Within r2SCAN + Landauer transport, Sn at the Σ13(431)[-111] symmetric tilt GB in bcc Mo (substitutional at Mo site, 0.99 solute atoms/nm²) (remark: this method missed its lab check on pure metals' clean boundaries; may not be converged) is found to have an additional specific resistance due to the solute of 0.020 fΩ m², an area-normalized resistance of 0.830 fΩ m², a mean electron reflection probability of 49.6 % and a Landauer conductance divided by cross-sectional area of 0.5974 ×10¹⁵ S/m².
Within r2SCAN + Landauer transport, Zn at the Σ = 9 (114)[1-10] symmetric tilt grain boundary in fcc Ir (substitutional at Ir site, 0.8 solute atoms/nm²) (remark: this method missed its lab check on pure metals' clean boundaries; a lower structure may exist; may not be converged) is found to have an additional specific resistance due to the solute of 0.027 fΩ m², an area-normalized resistance of 0.577 fΩ m², a mean electron reflection probability of 54.1 % and a Landauer conductance divided by cross-sectional area of 0.9375 ×10¹⁵ S/m².
substitutional P on the Al site at the Σ5(210)[001] symmetric tilt grain boundary of CsCl-type NiAl (1.36 solute atoms/nm²) was studied in LAK + Landauer transport (remark: the same calculation in r2SCAN missed its lab check on pure metals' clean boundaries; may not be converged), where its additional specific resistance due to the solute equals 0.020 fΩ m², its area-normalized resistance equals 0.872 fΩ m², its mean electron reflection probability equals 46.9 % and its Landauer conductance divided by cross-sectional area equals 0.5382 ×10¹⁵ S/m².
the B-doped Σ11(332)[1-10] symmetric tilt grain boundary in bcc W (interstitial impurity, 4.25 impurity atoms per nm²) was studied in LAK + Landauer transport (remark: the same calculation in r2SCAN missed its lab check on pure metals' clean boundaries; the functionals differ widely on the added resistance; may not be converged), where its additional specific resistance due to the solute equals -0.13 fΩ m², its area-normalized resistance equals 2.10 fΩ m², its mean electron reflection probability equals 60.6 % and its Landauer conductance divided by cross-sectional area equals 0.2886 ×10¹⁵ S/m².
Within r2SCAN + Landauer transport, Sn at the Σ9 (114)[1-10] symmetric tilt grain boundary in fcc Rh (substituting for Rh, 3.26 solute atoms per nm²) (remark: this method missed its lab check on pure metals' clean boundaries; may not be converged) is found to have an additional specific resistance due to the solute of 0.177 fΩ m², an area-normalized resistance of 0.587 fΩ m², a mean electron reflection probability of 58.2 % and a Landauer conductance divided by cross-sectional area of 0.9911 ×10¹⁵ S/m².
Within r2SCAN + Landauer transport, F at the Σ11 (332)[1-10] symmetric tilt grain boundary in fcc Cu (substituting for Cu, 0.83 solute atoms per nm²) (remark: this method missed its lab check on pure metals' clean boundaries; may not be converged) is found to have an additional specific resistance due to the solute of 0.090 fΩ m², an area-normalized resistance of 0.273 fΩ m², a mean electron reflection probability of 23.4 % and a Landauer conductance divided by cross-sectional area of 0.8588 ×10¹⁵ S/m².
Within PBEsol + Landauer transport, W at the Al site of the Σ3 (112) symmetric tilt grain boundary about [1-10] in L1₂ Al3Sc (0.61 solute atoms/nm²) (remark: the same calculation in r2SCAN missed its lab check on pure metals' clean boundaries; may not be converged) is found to have an additional specific resistance due to the solute of -0.040 fΩ m², an area-normalized resistance of 1.70 fΩ m², a mean electron reflection probability of 48.9 % and a Landauer conductance divided by cross-sectional area of 0.2880 ×10¹⁵ S/m².